Computed values

AlGa3P3Sb [R3m], (11-20) surface, slab thickness = 9.9 Å by GGA-PBEsol => electron affinity 4.44 eV
AuCoIn3 [P3m1], (11-20) surface, slab thickness = 6.7 Å by optB88-vdW => E_vac − EF 4.34 eV
CGaMnTi [P63mc] by HSE (remark: doubtful: it includes the strain energy of another functional's geometry) => enthalpy of formation -0.25 eV atom⁻¹
AsIrSb, slab cut parallel to the (001) plane, ≈9-Å-thick layer with the outermost As substituted by Bi, indices in the ordered crystal's lattice basis by vdW-DF-cx => electronic density of states near the Fermi level (within about 0.2 eV) 0.478 states/eV per atom
O7V2Y2 [C2/m], (110) surface, slab thickness = 5.3 Å by r²SCAN => mean distance to the closest neighbouring atom 1.855 Å, film thickness (nucleus to nucleus) 4.343 Å, minimum interatomic distance 1.765 Å
AgCu16Li [C2/m] by GGA-PBEsol => electronic density of states near the Fermi level (within about 0.4 eV) 0.299 states/eV per atom, GH 52.04 GPa, Young's modulus (Voigt–Reuss–Hill average) 139.8 GPa, ω_max(Γ) of the simulation cell 425.0 cm⁻¹, ΔH_mix relative to LiCu8 (I4/mmm) and AgCu8 (I4/mmm) 2.090 meV/atom, VRH Poisson's ratio 0.344
Sb2AsTeS [C2/m] by r²SCAN+rVV10 (remark: doubtful: it includes the strain energy of another functional's geometry) => ΔH_mix relative to Sb2AsS2 (C2/m) and Sb2AsTe2 (C2/m) 1.444 meV/atom
La4Ni3Sb8 [Fmm2], Cd substituting for Sb (site 3 of 3), 1 in 16 by optB88-vdW (remark: doubtful: it includes the strain energy of another functional's geometry) => energy of substitution 1.39 eV